{"formula": "Mg2Sc2Co", "sg": "I4/mmm", "case": "(110) surface, 8.8 Å film", "xc": "PBEsol", "remark": "doubtful", "density of states within about 0.2 eV of the Fermi level [states/eV per atom]": 0.679}
{"formula": "(010) ordered In0.5Al0.5Sb surface", "sg": "Cm, monoclinic", "case": "11.2 Å thin film", "xc": "r2SCAN+D3(BJ)", "remark": "doubtful", "density of states within about 0.2 eV of the Fermi level [states/eV per atom]": 0.414}
{"formula": "(110) Ru4FeIr4 surface", "sg": "I4/mmm, tetragonal", "case": "11.3 Å thin film", "xc": "r2SCAN+rVV10", "density of states within about 0.2 eV of the Fermi level [states/eV per atom]": 1.090, "spin polarisation near the Fermi level [%]": -1.87, "largest spin moment on one atom [μB]": 3.002}
{"formula": "(110) HfZr2TiN4 surface", "sg": "P4mm, tetragonal", "case": "9.0 Å thin film", "xc": "PBEsol", "density of states within about 0.2 eV of the Fermi level [states/eV per atom]": 0.444}
{"formula": "(110) ScPtAgZn surface", "sg": "F-43m, cubic", "case": "4.5 Å thin film", "xc": "r²SCAN", "density of states within about 0.2 eV of the Fermi level [states/eV per atom]": 0.602}
{"formula": "In5Te2SeS2", "sg": "R-3m, rhombohedral", "xc": "HSE06", "remark": "doubtful", "density of states within about 0.2 eV of the Fermi level [states/eV per atom]": 0.307}
{"formula": "(100) Pt3Pd7 surface", "sg": "C2/m, monoclinic", "case": "20.6 Å thin film", "xc": "HSEsol", "density of states within about 0.2 eV of the Fermi level [states/eV per atom]": 1.178}
{"formula": "V2WB6", "sg": "P6/mmm, hexagonal", "xc": "LDA", "remark": "doubtful", "density of states within about 0.2 eV of the Fermi level [states/eV per atom]": 0.426}